First-principles data

Calculations on CeLi$_8$C (space group I4/mmm, #139) with r²SCAN yield a net magnetic moment of 0.00 μB per atom.
Calculations on the manganese chromium bromide MnCrBr4 (space group P21212, #18) with r²SCAN+U+rVV10 yield a net magnetic moment of 0.00 μB per atom.
With r²SCAN+U, we obtain for Cs3Co2Fe2O8 (space group C2) a net magnetic moment of 0.07 μB per atom.
Calculations on Ti$_2$SeS$_2$ (space group Immm, #71) with r²SCAN (remark: the magnetic order is undecided) yield a net magnetic moment of 0.00 μB per atom.
With r²SCAN0, we obtain for potassium hexafluorogermanate (space group P$\bar{3}$m1, #164) a net magnetic moment of 0.00 μB per atom.
Calculations on Rh$_2$HfSc (space group Fm$\bar{3}$m, #225) with r²SCAN yield a net magnetic moment of 0.00 μB per atom.
With r²SCAN, we obtain for CuYBaTe$_3$ (space group Cmcm, #63) a net magnetic moment of 0.00 μB per atom.
Calculations on YMn3O6 (space group C2/m) with r²SCAN yield a net magnetic moment of 0.00 μB per atom.